First-principles data

1. the gas-phase dissociation PtMe3(OH) → PtMe2(OH) + CH3: CCSD(T)//ωB97X-D3(BJ) (remark: not checked against measurements) bond dissociation energy D_0 2.21 eV